Simulation summary

At the scalar-relativistic ωB97M-V level, an isolated system of one neutral arsenic atom and one neutral strontium atom (pair energy minus the sum of the isolated-atom energies, lowest state found) (remark: not checked against measurements) shows a pair interaction energy at an interatomic distance of 0.7 Å of 622.3 eV, a pair interaction energy at an interatomic distance of 0.8 Å of 376.6 eV, a pair interaction energy at an interatomic distance of 0.9 Å of 241.4 eV, a pair interaction energy at an interatomic distance of 1 Å of 160.1 eV, a pair interaction energy at an interatomic distance of 1.1 Å of 107.7 eV and a pair interaction energy at an interatomic distance of 1.2 Å of 72.35 eV.
According to scalar-relativistic PBE0, an isolated system of one neutral oxygen atom and one neutral phosphorus atom (pair energy minus the sum of the isolated-atom energies, lowest state found) (remark: not checked against measurements) has a pair interaction energy at an interatomic distance of 0.35 Å of 826.1 eV, a pair interaction energy at an interatomic distance of 0.4 Å of 584.5 eV, a pair interaction energy at an interatomic distance of 0.45 Å of 426.8 eV, a pair interaction energy at an interatomic distance of 0.5 Å of 321.1 eV, a pair interaction energy at an interatomic distance of 0.6 Å of 196.2 eV and a pair interaction energy at an interatomic distance of 0.7 Å of 122.3 eV.